First-principles data

Q: What does ωB97M-V//ωB97X-D3(BJ) give for the reaction GeH₂Cl₂(g) → GeHCl₂(g) + H(g) (remark: not checked against measurements)?
A: The bond cleavage energy at 0 K is 3.38 eV.

Q: What does HSE06 on r2SCAN+rVV10 geometries give for Sc-substituted GaN in the rocksalt structure (Sc cation-site fraction 50%) (stress-free, one quasi-random Ga24Sc24N48 cell) (remark: the same calculation in r2SCAN+rVV10 missed its lab check)?
A: The energy above the wurtzite phase is 130.5 meV per formula unit.

Task: estimate the ωB97M-V/SMD//B3LYP-D4 result for the aqueous cleavage of the Si-O bond of Si(OSiH3)2(OH)-OH (a cluster model of SiO2) by HF (3 further explicit waters, etchant at 1 mol/L, associative path) (remark: this method missed its lab check).
Answer: ΔG_RC relative to isolated reactants (T = 25 °C) 18.9 kJ/mol, relative Gibbs energy of TS1 (Si-F bond forming and H transfer, 25 °C, separated reactants taken as zero) 55.4 kJ/mol, ΔG for forming the first intermediate, an adduct, from the separate reactants at 25 °C 44.5 kJ/mol, free energy of the second transition state (2 hydrogen transfers) with respect to the isolated reactants at 25 °C 54.8 kJ/mol, G(INT2, adduct) − G(separated reactants) at 25 °C 22.0 kJ/mol and free energy of the third transition state (Si-O bond breaking) with respect to the isolated reactants at 25 °C 33.7 kJ/mol

Task: estimate the ωB97M-V//ωB97X-D3(BJ) result for gaseous CHFClBr (name: bromochlorofluoromethane).
Answer: Br 4p AO contribution to the ionized MO (vertical ionization) 82 %, Cl 3p AO contribution to the ionized MO (vertical ionization) 17 % and root-mean-square (RMS) radius of the orbital from which the electron is removed in vertical ionization 1.7 Å